Relaxed structures from a DFT study of interstitial Na at the 90° Shockley partial in Si (Fd-3m)

They can include metastable forms and reference structures, such as a clean host or a free molecule. Learned potentials proposed many of the starting structures, and made any amorphous part.

The defect in the dipole's cell (NaSi576, charge +3), relaxed in r2SCAN:
577
Lattice="18.8433 -18.9121 -0.0004 21.0148 18.9121 -0.0003 0 0 15.3992" pbc="T T T"
Si 16.475 -12.976 0.032
Si 23.087 -13 0.047
Si 18.689 -12.198 0.034
Si 25.263 -12.166 0.041
Si 11.938 -9.832 0.021
Si 7.475 -6.651 0.044
Si 9.704 -5.784 0.043
Si 30.778 3.414 0.023
Si 30.745 5.822 0.021
Si 32.973 6.685 0.031
Si 26.267 9.05 0.001
Si 28.5 9.866 0.022
Si 15.162 12.184 0.019
Si 21.755 12.209 0.03
Si 17.345 12.999 0.023
Si 23.972 12.993 0.04
Si 21.015 -16.158 0.093
Si 16.598 -15.336 0.063
Si 9.691 -3.371 0.067
Si 31.8 -2.9 0.067
Si 5.068 -2.754 0.101
Si 38.005 -0.391 0.132
Si 35.781 0.425 0.15
Si 35.409 2.777 0.056
Si 8.653 2.892 0.132
Si 4.353 3.559 0.1
Si 17.244 15.351 0.065
Si 23.869 15.354 0.08
Si 19.427 16.157 0.075
Si 2.485 0.396 0.176
Si 4.74 -0.4 0.254
Si 31.442 -0.611 0.414
Si 9.089 0.615 0.535
Si 29.234 -0.581 1.375
Si 11.356 0.628 1.432
Si 15.735 -0.39 1.697
Si 26.427 -3.59 1.821
Si 13.142 -3.468 1.827
Si 19.879 -3.547 1.842
Si 22.117 -2.766 1.84
Si 28.637 -2.835 1.779
Si 15.438 -2.736 1.827
Si 22.49 -0.426 1.85
Si 17.996 0.396 1.768
Si 18.291 2.746 1.825
Si 25.02 2.714 1.826
Si 11.779 2.909 1.788
Si 20.532 3.547 1.843
Si 27.399 3.487 1.82
Si 13.991 3.604 1.806
Si 14.054 5.945 1.845
Si 21.945 -9.853 1.923
Si 15.305 -9.818 1.922
Si 28.522 -9.801 1.869
Si 10.829 -9.006 1.948
Si 17.532 -9.05 1.916
Si 24.144 -9.048 1.914
Si 30.722 -6.756 1.857
Si 17.551 -6.686 1.879
Si 24.157 -6.704 1.88
Si 32.91 -5.96 1.95
Si 19.782 -5.91 1.876
Si 26.37 -5.932 1.852
Si 13.085 -5.846 1.878
Si 24.828 0.283 1.88
Si 32.066 2.717 1.945
Si 20.64 5.908 1.874
Si 27.386 5.872 1.89
Si 16.261 6.712 1.867
Si 22.876 6.691 1.886
Si 29.638 6.664 1.94
Si 9.692 6.796 1.864
Si 16.279 9.059 1.901
Si 22.907 9.058 1.917
Si 29.624 9.059 1.945
Si 11.899 9.833 1.865
Si 25.137 9.844 1.924
Si 18.48 9.856 1.912
Si 18.439 12.213 1.948
Si 17.707 -16.141 2.006
Si 19.909 -15.355 2.01
Si 13.131 -12.975 1.957
Si 19.791 -12.997 1.968
Si 15.351 -12.187 1.952
Si 21.992 -12.208 1.965
Si 10.829 -6.607 1.955
Si 6.32 -5.888 1.975
Si 32.842 -3.625 2.009
Si 6.244 -3.517 2.015
Si 34.993 -2.76 1.993
Si 8.465 -2.652 2.028
Si 5.446 2.76 2.036
Si 34.265 3.57 1.969
Si 7.576 3.654 2.044
Si 7.512 5.985 1.974
Si 25.11 12.216 1.96
Si 20.642 13 1.96
Si 20.533 15.359 2
Si 22.736 16.147 2.013
Si 1.417 -0.404 2.097
Si 34.774 -0.395 2.088
Si 39.027 0.409 2.082
Si 5.808 0.414 2.203
Si 32.574 0.391 2.175
Si 8.087 -0.317 2.394
Si 12.371 -0.305 3.423
Si 29.291 0.424 3.533
Si 14.662 0.41 3.599
Si 29.605 -3.685 3.727
Si 12.02 -2.645 3.744
Si 19.064 -0.401 3.696
Si 21.316 0.399 3.713
Si 15 2.755 3.724
Si 28.792 2.815 3.736
Si 10.779 3.757 3.737
Si 18.62 -9.86 3.85
Si 25.225 -9.833 3.846
Si 20.832 -9.091 3.845
Si 27.425 -9.054 3.794
Si 14.196 -9.014 3.845
Si 20.832 -6.743 3.81
Si 27.418 -6.734 3.785
Si 14.204 -6.642 3.809
Si 23.037 -5.983 3.807
Si 29.627 -6.005 3.772
Si 16.452 -5.891 3.801
Si 23.064 -3.652 3.781
Si 16.541 -3.53 3.759
Si 25.287 -3.039 3.786
Si 18.798 -2.753 3.764
Na 26.512 1.59 3.789
Si 21.621 2.749 3.763
Si 17.223 3.542 3.75
Si 23.892 3.533 3.765
Si 17.328 5.902 3.788
Si 23.992 5.902 3.803
Si 10.783 6.061 3.778
Si 19.545 6.698 3.8
Si 26.243 6.678 3.802
Si 13 6.751 3.772
Si 12.997 9.074 3.788
Si 19.575 9.06 3.833
Si 26.266 9.061 3.843
Si 15.195 9.848 3.829
Si 21.792 9.845 3.844
Si 21.015 -16.158 3.945
Si 16.576 -15.349 3.925
Si 16.459 -12.989 3.889
Si 23.086 -13.001 3.898
Si 18.673 -12.217 3.888
Si 25.262 -12.166 3.891
Si 11.965 -9.789 3.874
Si 7.478 -6.651 3.895
Si 9.707 -5.784 3.894
Si 9.694 -3.371 3.917
Si 31.718 -2.779 3.897
Si 35.378 2.769 3.929
Si 30.994 3.574 3.882
Si 30.817 5.932 3.874
Si 33.03 6.748 3.884
Si 28.503 9.864 3.873
Si 15.158 12.186 3.868
Si 21.756 12.208 3.88
Si 17.339 13.008 3.876
Si 23.973 12.992 3.89
Si 17.235 15.364 3.92
Si 23.871 15.354 3.932
Si 19.42 16.162 3.931
Si 5.07 -2.754 3.952
Si 25.613 -0.787 4.002
Si 31.445 -0.415 4.049
Si 37.957 -0.39 4.019
Si 2.488 0.396 4.031
Si 8.654 2.891 3.982
Si 4.354 3.558 3.951
Si 4.743 -0.4 4.105
Si 35.703 0.413 4.061
Si 9.093 0.615 4.384
Si 27.883 -0.669 5.061
Si 11.361 0.627 5.28
Si 15.734 -0.392 5.55
Si 28.476 -2.897 5.586
Si 17.994 0.395 5.62
Si 11.782 2.909 5.636
Si 28.52 -9.801 5.719
Si 24.11 -6.759 5.742
Si 30.721 -6.766 5.694
Si 17.54 -6.695 5.736
Si 26.324 -6.055 5.736
Si 19.768 -5.92 5.733
Si 13.083 -5.848 5.73
Si 26.339 -3.754 5.727
Si 19.853 -3.558 5.704
Si 13.142 -3.469 5.679
Si 22.078 -2.769 5.708
Si 15.438 -2.738 5.68
Si 22.267 -0.408 5.679
Si 24.481 0.367 5.714
Si 18.289 2.745 5.673
Si 24.96 2.748 5.732
Si 20.528 3.546 5.686
Si 27.378 3.511 5.676
Si 13.994 3.603 5.655
Si 14.056 5.943 5.693
Si 20.64 5.907 5.721
Si 27.372 5.888 5.715
Si 16.262 6.71 5.715
Si 22.874 6.691 5.729
Si 9.692 6.796 5.714
Si 16.28 9.058 5.748
Si 11.899 9.826 5.709
Si 13.113 -12.99 5.822
Si 19.782 -13.008 5.821
Si 15.337 -12.199 5.812
Si 21.982 -12.226 5.818
Si 21.925 -9.877 5.778
Si 15.296 -9.829 5.778
Si 17.524 -9.059 5.772
Si 24.121 -9.089 5.772
Si 10.826 -9.009 5.803
Si 10.828 -6.61 5.809
Si 6.321 -5.889 5.826
Si 32.89 -5.929 5.775
Si 32.81 -3.58 5.813
Si 34.966 -2.746 5.843
Si 7.512 5.985 5.824
Si 29.632 6.656 5.796
Si 22.907 9.058 5.764
Si 29.621 9.055 5.802
Si 25.137 9.843 5.773
Si 18.479 9.856 5.76
Si 18.438 12.214 5.796
Si 25.111 12.215 5.809
Si 20.641 12.999 5.808
Si 20.531 15.358 5.849
Si 17.702 -16.147 5.86
Si 19.904 -15.363 5.862
Si 6.246 -3.518 5.865
Si 8.467 -2.652 5.878
Si 1.417 -0.406 5.949
Si 39.026 0.406 5.938
Si 32.016 2.713 5.873
Si 5.447 2.76 5.887
Si 34.232 3.552 5.857
Si 7.578 3.654 5.894
Si 22.734 16.145 5.863
Si 34.558 -0.404 5.973
Si 32.244 0.35 6.101
Si 5.812 0.414 6.053
Si 8.091 -0.317 6.244
Si 12.372 -0.305 7.274
Si 27.749 0.319 7.256
Si 29.583 -3.689 7.535
Si 14.663 0.41 7.453
Si 29.612 -6.01 7.589
Si 23.143 -3.567 7.635
Si 16.525 -3.542 7.617
Si 18.778 -2.761 7.626
Si 25.352 -2.787 7.611
Si 12.02 -2.646 7.596
Si 19.022 -0.405 7.577
Si 25.54 -0.423 7.614
Si 21.255 0.403 7.612
Si 28.379 2.628 7.601
Si 15.001 2.755 7.574
Si 21.595 2.751 7.618
Si 17.224 3.541 7.601
Si 10.782 3.756 7.586
Si 17.329 5.9 7.636
Si 10.785 6.06 7.628
Si 13.002 6.75 7.621
Si 19.545 6.697 7.649
Si 12.997 9.073 7.635
Si 16.461 -12.989 7.743
Si 18.676 -12.211 7.74
Si 25.261 -12.176 7.745
Si 11.928 -9.845 7.727
Si 18.629 -9.85 7.703
Si 25.222 -9.845 7.701
Si 20.843 -9.069 7.698
Si 27.427 -9.084 7.66
Si 14.166 -9.049 7.698
Si 27.419 -6.773 7.656
Si 7.477 -6.652 7.746
Si 14.186 -6.668 7.662
Si 20.855 -6.711 7.664
Si 16.435 -5.907 7.656
Si 23.065 -5.922 7.66
Si 9.706 -5.785 7.745
Si 30.726 3.379 7.746
Si 23.86 3.55 7.653
Si 30.719 5.798 7.736
Si 23.983 5.913 7.654
Si 26.241 6.674 7.654
Si 32.953 6.667 7.739
Si 19.574 9.059 7.681
Si 26.264 9.057 7.692
Si 21.792 9.844 7.693
Si 15.192 9.859 7.667
Si 28.5 9.864 7.726
Si 15.148 12.202 7.697
Si 21.756 12.207 7.728
Si 17.334 13.009 7.72
Si 23.973 12.991 7.739
Si 21.015 -16.162 7.795
Si 16.576 -15.349 7.779
Si 23.085 -13.007 7.75
Si 9.694 -3.372 7.768
Si 31.729 -2.853 7.763
Si 5.071 -2.755 7.801
Si 37.92 -0.396 7.848
Si 35.379 2.765 7.788
Si 8.657 2.891 7.831
Si 4.353 3.554 7.802
Si 17.224 15.365 7.762
Si 23.871 15.352 7.78
Si 19.411 16.159 7.776
Si 2.49 0.394 7.879
Si 35.649 0.4 7.883
Si 4.745 -0.401 7.954
Si 31.249 -0.575 8.114
Si 9.097 0.615 8.234
Si 28.973 -0.616 9.009
Si 11.364 0.628 9.133
Si 15.72 -0.393 9.413
Si 30.715 -6.757 9.529
Si 26.401 -3.606 9.527
Si 13.136 -3.474 9.531
Si 28.606 -2.889 9.467
Si 15.43 -2.741 9.536
Si 22.327 -0.4 9.531
Si 17.972 0.398 9.496
Si 24.557 0.402 9.544
Si 18.283 2.747 9.53
Si 11.784 2.909 9.488
Si 20.521 3.549 9.549
Si 27.266 3.484 9.528
Si 13.997 3.603 9.507
Si 14.057 5.945 9.544
Si 21.942 -9.856 9.626
Si 15.29 -9.838 9.627
Si 28.525 -9.816 9.579
Si 17.519 -9.06 9.621
Si 24.139 -9.055 9.618
Si 17.542 -6.696 9.586
Si 24.148 -6.712 9.584
Si 32.901 -5.962 9.632
Si 13.077 -5.854 9.582
Si 19.77 -5.913 9.584
Si 26.353 -5.944 9.56
Si 19.866 -3.553 9.554
Si 22.094 -2.754 9.556
Si 24.964 2.738 9.561
Si 20.637 5.91 9.574
Si 27.343 5.864 9.578
Si 29.6 6.634 9.648
Si 16.264 6.713 9.562
Si 22.872 6.696 9.586
Si 9.696 6.785 9.569
Si 16.279 9.061 9.589
Si 22.904 9.061 9.616
Si 11.897 9.832 9.551
Si 25.136 9.842 9.623
Si 18.48 9.854 9.609
Si 18.436 12.212 9.641
Si 17.707 -16.146 9.708
Si 19.908 -15.357 9.711
Si 13.096 -13.012 9.667
Si 19.789 -13 9.67
Si 15.322 -12.209 9.658
Si 21.989 -12.211 9.667
Si 10.814 -9.023 9.652
Si 10.822 -6.62 9.658
Si 6.32 -5.889 9.675
Si 32.825 -3.629 9.676
Si 6.246 -3.518 9.714
Si 34.967 -2.754 9.693
Si 8.467 -2.652 9.727
Si 31.965 2.666 9.694
Si 5.45 2.758 9.736
Si 34.19 3.53 9.692
Si 7.58 3.652 9.744
Si 7.514 5.981 9.676
Si 29.611 9.037 9.651
Si 25.11 12.214 9.658
Si 20.64 12.997 9.656
Si 20.529 15.356 9.694
Si 22.733 16.143 9.709
Si 1.407 -0.409 9.787
Si 34.592 -0.408 9.839
Si 39.01 0.403 9.766
Si 5.816 0.413 9.9
Si 32.299 0.32 9.985
Si 8.093 -0.318 10.092
Si 12.37 -0.305 11.132
Si 28.024 0.318 11.073
Si 14.66 0.411 11.316
Si 29.635 -3.733 11.411
Si 25.405 -2.754 11.448
Si 12.016 -2.647 11.447
Si 19.052 -0.402 11.428
Si 25.74 -0.41 11.366
Si 28.406 2.652 11.427
Si 15.001 2.756 11.429
Si 10.782 3.752 11.438
Si 18.636 -9.843 11.549
Si 25.226 -9.834 11.546
Si 20.851 -9.057 11.544
Si 27.424 -9.056 11.497
Si 14.167 -9.046 11.546
Si 14.189 -6.666 11.511
Si 20.873 -6.697 11.51
Si 27.419 -6.737 11.483
Si 29.633 -6.038 11.456
Si 16.44 -5.904 11.505
Si 23.087 -5.899 11.503
Si 16.533 -3.539 11.466
Si 23.184 -3.542 11.472
Si 18.79 -2.756 11.475
Si 21.297 0.405 11.46
Si 21.607 2.755 11.473
Si 17.224 3.544 11.458
Si 23.868 3.548 11.482
Si 17.329 5.905 11.489
Si 23.978 5.91 11.511
Si 10.787 6.055 11.482
Si 19.548 6.695 11.505
Si 26.23 6.679 11.507
Si 13 6.755 11.469
Si 12.995 9.08 11.482
Si 19.574 9.057 11.533
Si 26.26 9.058 11.546
Si 15.198 9.842 11.519
Si 21.793 9.84 11.547
Si 21.022 -16.158 11.64
Si 16.571 -15.348 11.62
Si 16.462 -12.987 11.586
Si 23.089 -13 11.597
Si 18.678 -12.205 11.586
Si 25.264 -12.167 11.592
Si 11.93 -9.844 11.574
Si 7.475 -6.655 11.595
Si 9.703 -5.787 11.594
Si 9.691 -3.374 11.618
Si 31.769 -2.881 11.629
Si 5.069 -2.756 11.649
Si 35.371 2.763 11.622
Si 30.738 3.388 11.585
Si 4.358 3.559 11.648
Si 30.726 5.802 11.579
Si 32.956 6.67 11.585
Si 28.496 9.86 11.574
Si 15.16 12.177 11.551
Si 21.756 12.204 11.578
Si 17.339 13.004 11.57
Si 23.973 12.988 11.589
Si 23.871 15.35 11.628
Si 17.233 15.358 11.609
Si 19.417 16.158 11.623
Si 37.947 -0.395 11.698
Si 2.494 0.396 11.714
Si 35.689 0.404 11.734
Si 8.655 2.89 11.682
Si 4.746 -0.402 11.796
Si 31.328 -0.602 11.998
Si 9.09 0.614 12.086
Si 29.066 -0.607 12.93
Si 11.354 0.627 12.984
Si 28.641 -2.884 13.317
Si 15.741 -0.392 13.266
Si 24.7 0.391 13.336
Si 11.781 2.907 13.34
Si 28.521 -9.801 13.419
Si 30.727 -6.767 13.398
Si 17.553 -6.689 13.432
Si 24.16 -6.702 13.429
Si 13.079 -5.851 13.429
Si 19.785 -5.904 13.429
Si 26.366 -5.933 13.404
Si 26.432 -3.596 13.369
Si 13.139 -3.471 13.379
Si 19.889 -3.543 13.397
Si 15.434 -2.738 13.383
Si 22.125 -2.744 13.393
Si 22.428 -0.396 13.355
Si 18.006 0.395 13.351
Si 18.292 2.746 13.384
Si 24.999 2.737 13.383
Si 20.532 3.542 13.405
Si 27.294 3.49 13.363
Si 13.992 3.608 13.357
Si 20.642 5.904 13.432
Si 27.354 5.868 13.421
Si 14.054 5.95 13.394
Si 16.262 6.714 13.416
Si 22.878 6.686 13.446
Si 9.692 6.795 13.414
Si 16.279 9.061 13.448
Si 11.9 9.825 13.41
Si 17.717 -16.14 13.545
Si 13.106 -13.004 13.511
Si 19.795 -12.994 13.515
Si 15.331 -12.201 13.504
Si 21.994 -12.205 13.514
Si 15.297 -9.831 13.473
Si 21.948 -9.849 13.473
Si 17.527 -9.053 13.468
Si 10.817 -9.018 13.499
Si 24.145 -9.046 13.465
Si 10.824 -6.616 13.506
Si 32.917 -5.984 13.485
Si 6.318 -5.889 13.524
Si 32.863 -3.657 13.531
Si 34.993 -2.758 13.547
Si 31.988 2.672 13.531
Si 34.208 3.538 13.533
Si 7.513 5.984 13.524
Si 29.609 6.641 13.491
Si 29.615 9.042 13.497
Si 22.906 9.054 13.473
Si 25.136 9.838 13.479
Si 18.48 9.854 13.459
Si 18.439 12.21 13.491
Si 25.109 12.212 13.512
Si 20.642 12.996 13.506
Si 20.533 15.354 13.542
Si 19.916 -15.351 13.554
Si 6.243 -3.518 13.563
Si 8.463 -2.652 13.577
Si 1.432 -0.406 13.63
Si 39.052 0.412 13.603
Si 5.447 2.759 13.586
Si 7.577 3.654 13.593
Si 22.736 16.143 13.557
Si 34.65 -0.405 13.687
Si 32.377 0.332 13.831
Si 5.806 0.413 13.751
Si 8.085 -0.318 13.943
Si 12.366 -0.305 14.975
Si 28.103 0.333 14.971
Si 25.814 -0.419 15.229
Si 14.654 0.413 15.153
Si 27.425 -9.055 15.346
Si 27.424 -6.735 15.33
Si 29.635 -6.024 15.315
Si 16.445 -5.899 15.349
Si 23.095 -5.897 15.349
Si 29.642 -3.712 15.276
Si 16.54 -3.534 15.31
Si 23.196 -3.54 15.316
Si 18.8 -2.754 15.315
Si 25.421 -2.756 15.289
Si 12.017 -2.646 15.295
Si 19.112 -0.405 15.277
Si 21.396 0.383 15.311
Si 21.629 2.74 15.329
Si 28.456 2.672 15.258
Si 14.998 2.758 15.275
Si 17.221 3.545 15.304
Si 23.896 3.52 15.311
Si 10.778 3.757 15.286
Si 17.327 5.905 15.339
Si 10.784 6.061 15.328
Si 12.999 6.754 15.324
Si 12.996 9.078 15.341
Si 18.643 -9.837 15.397
Si 25.227 -9.833 15.394
Si 20.857 -9.053 15.392
Si 14.175 -9.038 15.393
Si 14.194 -6.659 15.357
Si 20.88 -6.693 15.357
Si 23.998 5.893 15.37
Si 19.544 6.7 15.352
Si 26.252 6.664 15.363
Si 19.573 9.061 15.384
Si 15.197 9.847 15.379
Si 21.791 9.845 15.397
